First-principles data

According to PBEsol on HSE06 geometries, an interstitial Fe atom complexed with In at a substitutional site (Fe_i–In_Si) in Si (charge 0, spin 3/2, about C2v symmetry, nucleus: Si with 4 Si at 2.34 to 2.41 Å and 1 Fe at 2.78 Å, 2.78 Å from the atom with the most spin, mean of 4 alike) (remark: the isotropic part lacks core polarization) has an isotropic hyperfine constant a(²⁹Si) of -5.07 MHz and an axial component b of the ²⁹Si hyperfine tensor (A∥ = a + 2b) of 0.65 MHz.
At the DD-PBE0 on HSE06 geometries level, Si on N's site next to interstitial O in β-Si3N4 [P63/m] (charge 0, spin 1/2, on the N site with 3 Si at a mean 1.74 Å, about C1 symmetry, nucleus: Si with 1 N at 2.07 Å and 1 Si at 2.27 Å, part of the defect and with the most spin) (remark: this charge is never the stable one; the isotropic part lacks core polarization) shows an isotropic hyperfine constant a(²⁹Si) of 21.3 MHz and an axial component b of the ²⁹Si hyperfine tensor (A∥ = a + 2b) of -85.5 MHz.
According to hybrid DFT (HSE06), Si-site B complexed with Si-site B (B_Si–B_Si) in low quartz (SiO2) (charge -1, spin 1/2, about C1 symmetry, nucleus: Si with 4 O at 1.59 to 1.63 Å, 3.42 Å from the atom with the most spin) (remark: the isotropic part lacks core polarization) has an isotropic hyperfine constant a(²⁹Si) of 2.61 MHz and an axial component b of the ²⁹Si hyperfine tensor (A∥ = a + 2b) of -0.38 MHz.
At the hybrid DFT (HSE06) level, C-site O complexed with C-site N (O_C–N_C) in 4H-SiC (4H polytype, charge 0, spin 1/2, on the hexagonal site of C and the quasi-cubic site of C, about Cs symmetry, nucleus: Si with 3 C at 1.86 to 2.00 Å and 1 Si at 2.47 Å, 2.47 Å from the atom with the most spin) (remark: this charge is never the stable one; the isotropic part lacks core polarization) shows an isotropic hyperfine constant a(²⁹Si) of -24.4 MHz and an axial component b of the ²⁹Si hyperfine tensor (A∥ = a + 2b) of -2.13 MHz.